Calculated properties

When an O atom (bonded to 1 In and 3 Zn; 2.58 Å from the defect) at interstitial H (charge -1; as H on metal; nearest metals Zn at 1.7 Å, In at 1.9 Å, In at 2.9 Å, Zn at 3.1 Å and In at 3.5 Å) in amorphous indium gallium zinc oxide with an atomic ratio of In:Ga:Zn = 5:1:3 is calculated with r²SCAN (remark: such values missed their lab check; a learned potential made the glass; usually not the lowest form at this charge; includes a lasting rearrangement of the glass), the ¹⁷O quadrupolar coupling constant C_Q is -2.82 MHz and the η (EFG) is 0.73. When the gas-phase dissociation Te(iPr)Cl → Te(iPr) + Cl is calculated with r2SCAN-D4//ωB97X-D3(BJ) (remark: not checked against measurements; a structure keeps a stray imaginary mode), the D_0 is 2.69 eV. When HF attack on a SiH(OH)2-GeH3 cluster representing SiGe with Si–Ge bond rupture in aqueous medium (3 added explicit waters, c(etchant) = 1 mol/L, along the associative path) is calculated with r2SCAN-D4/SMD//B3LYP-D4 (remark: this method missed its lab check; in ωB97M-V/SMD it lies below a neighboring minimum, so is no barrier from that side), the G(TS3, H transfer) − G(isolated reactants) at 25 °C is 17.4 kJ mol⁻¹. When a free pair of neutral lithium and calcium atoms (lowest-lying state found, central collision (b = 0), energy in the centre-of-mass frame) is calculated with scalar-relativistic PBE0 (remark: not checked against measurements), the turning-point distance for a collision energy of 1 eV is 2.226 angstrom, the turning-point distance for a collision energy of 3 eV is 1.741 angstrom, the turning-point distance for a collision energy of 10 eV is 1.262 angstrom, the turning-point distance for a collision energy of 30 eV is 0.958 angstrom, the turning-point distance for a collision energy of 100 eV is 0.642 angstrom and the turning-point distance for a collision energy of 300 eV is 0.4192 angstrom. When the gas-phase addition TS for WO2Cl2 + NH3 → WO(NH2)(OH)Cl2 (reaction path with 2S+1 = 1) is calculated with ωB97X-D3(BJ), the absolute frequency of the imaginary mode is 1349 cm-1 and the sum of Hirshfeld charges on the atoms of the first reactant is -0.09 e. When the aqueous half-reaction [CuO(H2O)4]⁺ + e⁻ ⇌ [Cu(OH)2(H2O)3] is calculated with ωB97M-V/SMD//B3LYP-D4 with no outer waters and a literature proton hydration energy (remark: this method missed its lab check; the method's mean absolute error on like measurements is 0.49 V), the E⁰ vs. standard hydrogen electrode is 1.98 V. When the gas-phase dissociative electron attachment e⁻ + GeHI2 → GeI2 + H⁻ is calculated with CCSD(T)//ωB97X-D3(BJ) (remark: not checked against measurements), the thermodynamic energy threshold E_thr at 0 K is 0.78 eV. When NiHg4 (space group Im-3m, #229) (r2SCAN-optimized geometry) is calculated with r2SCAN + Boltzmann transport with a constant mean free path (remark: this method missed its lab check), the apparent Hall density at T = 295 K based on the magnitude of the average RH is 0.887 ×10²² cm⁻³ and the Hall mobility per nanometre of carrier mean free path (T = 295 K) is 2.84 cm2/V·s.